* Mo2P2O (No. 166): DFT-PBEsol enthalpy of formation -0.45 eV atom⁻¹
* In2Al2P2BiSb (No. 6), superlattice period 1 + 1: MACE-MPA-0 (machine-learned potential) average volume per atom 28.0 A^3/atom
* BaSrHfSnO6 (No. 216), superlattice period 1 + 1: DFT-PBE (remark: doubtful) directionally averaged hole effective mass (harmonic mean) 1.213 mₑ
* CoCu (P4/mmm), 1 + 1 superlattice: DFT-PBE DOS near E_F (about ±0.4 eV) 1.048 states/eV per atom, spin polarisation in the vicinity of the Fermi level -68.10 %, largest single-site spin moment (m_max) 1.707 μB, ħω_p (directional average) 6.356 eV, ħω_p,ab 6.324 eV, c-axis Drude plasma frequency 6.419 eV